DFT results

At the WC level, a neutral Ag vacancy in Li3Ag (Fm-3m) (32-atom cell) shows a DOS near E<sub>F</sub> (about ±0.4 eV) of 0.358 states/eV per atom. According to WC, the (010) face of NaCuO<sub>2</sub> (C2/m) (8.3 Å thick film) has a theoretical E<sub>g</sub> of 0.49 eV.